Simulation summary

Bi-doped Si (Fd-3m, 7.7×10²⁰ cm⁻³, 1.56 at.% substitutional Bi), periodic array of neutral dopants, at the undoped r2SCAN lattice, no spin-orbit coupling by DFT (r2SCAN) (remark: not checked against measurements) → Fermi level position with respect to the conduction band edge (E_F − E_c) 0.221 eV
GaN (P63mc) at a doping level of 1.2×10²¹ cm⁻³ (2.78% substitution of Ga by Si), periodic array of neutral dopants, at the undoped r2SCAN lattice, no spin-orbit coupling by LAK on r2SCAN geometries (remark: not checked against measurements) → Fermi level position with respect to the conduction band edge (E_F − E_c) 1.285 eV
4H-SiC (space group P6₃mc) with 1.56% of the C atoms replaced by N (7.6×10²⁰ cm⁻³), periodic array of neutral dopants, site beside 4 Si (quasi-cubic), at the undoped r2SCAN lattice, site symmetry 3m, no spin-orbit coupling by DFT (r2SCAN) (remark: not checked against measurements; another form is close in energy, and other methods may prefer it) → Fermi level relative to the conduction band minimum in the rigid-band model of the undoped host with the same number of electrons 0.290 eV, DOS at the Fermi level in the rigid-band approximation (undoped host, same electron density) 5.7e+21 per eV per cm³
InGaZnO₄:Si (R3m) at a doping concentration of 7.7×10²⁰ cm⁻³ (6.25% of In replaced), crystal with Ga and Zn in separate layers, periodic array of neutral dopants, at the undoped r2SCAN lattice, no spin-orbit coupling by LAK on r2SCAN geometries (remark: not checked against measurements) → ε_F − ε_c for the undoped host with a jellium background at matched electron concentration 0.973 eV
F-43m SiGe host with bismuth incorporated at 1.56% of the germanium lattice positions (3.7×10²⁰ cm⁻³), ordered alloy, periodic array of neutral dopants, at the undoped r2SCAN lattice, no spin-orbit coupling by TASK on r2SCAN geometries (remark: not checked against measurements) → Fermi level position with respect to the conduction band edge (E_F − E_c) 0.114 eV
GaN (P63mc) with Ge on 2.08% of the Ga sites (9.2×10²⁰ cm⁻³), periodic array of neutral dopants, at the undoped r2SCAN lattice, no spin-orbit coupling by DFT (r2SCAN) (remark: not checked against measurements) → ε_F − ε_c for the undoped host with a jellium background at matched electron concentration 1.177 eV
InGaZnO4 (R3m) with Hf on 11.1% of the In sites (1.4×10²¹ cm⁻³), crystal with Ga and Zn in separate layers, periodic array of neutral dopants, at the undoped r2SCAN lattice, site symmetry m, no spin-orbit coupling by HSE06 on r2SCAN geometries (remark: not checked against measurements; another form is close in energy, and other methods may prefer it) → Fermi level relative to the conduction band minimum in the rigid-band model of the undoped host with the same number of electrons 1.329 eV, DOS at the Fermi level in the rigid-band approximation (undoped host, same electron density) 2e+21 per eV per cm³
Bi-doped Si (Fd-3m, 2.3×10²⁰ cm⁻³, 0.463 at.% substitutional Bi), periodic array of neutral dopants, at the undoped r2SCAN lattice, no spin-orbit coupling by LAK on r2SCAN geometries (remark: not checked against measurements) → ε_F − ε_c for the undoped host with a jellium background at matched electron concentration 0.115 eV
As-doped 3C-SiC (F-43m) with 6.25% of the Si sites substituted (3.0×10²¹ cm⁻³), periodic array of neutral dopants, at the undoped r2SCAN lattice, no spin-orbit coupling by HSE06 on r2SCAN geometries (remark: not checked against measurements) → Fermi level relative to the conduction band minimum in the rigid-band model of the undoped host with the same number of electrons 0.983 eV, DOS at the Fermi level in the rigid-band approximation (undoped host, same electron density) 5.4e+21 per eV per cm³
GaN (P63mc) at a doping level of 1.2×10²¹ cm⁻³ (2.78% substitution of N by S), periodic array of neutral dopants, at the undoped r2SCAN lattice, no spin-orbit coupling by TASK on r2SCAN geometries (remark: not checked against measurements) → Fermi level relative to the conduction band minimum in the rigid-band model of the undoped host with the same number of electrons 1.325 eV, DOS at the Fermi level in the rigid-band approximation (undoped host, same electron density) 2e+21 per eV per cm³
4H-SiC (space group P6₃mc) with 0.781% of the Si atoms replaced by As (3.8×10²⁰ cm⁻³), periodic array of neutral dopants, site beside 4 C (quasi-cubic), at the undoped r2SCAN lattice, site symmetry 3m, no spin-orbit coupling by LAK on r2SCAN geometries (remark: not checked against measurements; another form is close in energy, and other methods may prefer it) → ε_F − ε_c for the undoped host with a jellium background at matched electron concentration 0.207 eV
As-doped 3C-SiC (F-43m) with 3.12% of the Si sites substituted (1.5×10²¹ cm⁻³), periodic array of neutral dopants, at the undoped r2SCAN lattice, no spin-orbit coupling by TASK on r2SCAN geometries (remark: not checked against measurements) → Fermi level relative to the conduction band minimum in the rigid-band model of the undoped host with the same number of electrons 0.688 eV, DOS at the Fermi level in the rigid-band approximation (undoped host, same electron density) 3.7e+21 per eV per cm³